compound & symmetry & method & formation energy from the elements [eV atom⁻¹] \\
\hline
As$_{3}$CV$_{4}$ & No. 194 & r²SCAN & -0.6 \\